| crystal | space group | system | theory | remark | result |
|---|---|---|---|---|---|
| V4Rh | C2/m | (010) surface, 4.1 Å film | DFT (PBEsol) | - | density of states within about 0.2 eV of the Fermi level 1.241 states/eV per atom |
| BaCrS2 | P4/nmm | - | DFT (PBEsol) | - | formation energy -1.32 eV per atom |
| Sr2AlBiO6 | I4/m | - | DFT (PBEsol) | without LO-TO splitting | highest zone-center phonon frequency 703 cm⁻¹ |
| Sc6Sb2P | P-62m | - | DFT (r2SCAN) | - | density of states within about 0.4 eV of the Fermi level 1.062 states/eV per atom |
| HfCu2Si2 | I4/mmm | substitutional lead on the silicon site (PbSi), 1 in 10 | hybrid DFT (HSE06) | - | substitution energy 2.60 eV |
| SiS2 | - | sheet | r2SCAN+rVV10 | - | ionization potential 6.80 eV |
| Ca2CdAsBi(010) surface | Cmc2_1 | 8.1 Å film | DFT-LDA | - | electron affinity 2.40 eV |
| Ir4Pt5 | I4/mmm | (100) surface, 4.1 Å film | DFT (PBEsol) | - | work function 5.36 eV |
| ZrTeS4 | P2/m | sheet, 2 layers | r2SCAN+rVV10 | doubtful | mean electron effective mass 0.43 electron masses |
| Ta3Mo | Fm-3m | neutral tantalum monovacancy (VTa) (next to 8 Ta), 32-atom cell | OFR2 | - | density of states within about 0.4 eV of the Fermi level 1.090 states/eV per atom |
| MgPb4S4Se(100) surface | Imm2 | 4.1 Å film | DFT (r2SCAN) | - | ionization potential 4.95 eV |
| WFePd6 | P4/mmm | neutral Pd vacancy (next to 4 Fe and 8 Pd), 32-atom cell | DFT (r2SCAN) | - | density of states within about 0.4 eV of the Fermi level 0.665 states/eV per atom; spin polarisation near the Fermi level -23.73 %; net spin moment of the cell 17.4 μB; largest spin moment on one atom 3.533 μB |
| YPt2Al(11-20) surface | R-3m | 4.3 Å film | DFT (r2SCAN) | - | mean distance to the nearest neighbour 2.570 Å; distance between the film's outermost nuclei 2.217 Å; shortest distance between two atoms 2.484 Å |
| SnTeS4 | P2/m | sheet, 1 layer | DFT-LDA | - | ionization potential 6.04 eV |
| TiSiC2 | P6_3mc | substitutional indium on the silicon site (InSi), 1 in 8 | DFT (r2SCAN) | - | lattice constant a 3.260 Å; lattice constant c 10.48 Å; mean distance from the doped site to its 4 nearest neighbours 2.192 Å; change in volume per atom 3.113 % |
| NaLi2Rh3S6 | R-3 | - | HSE12s | - | volume 16.3 Å³ per atom |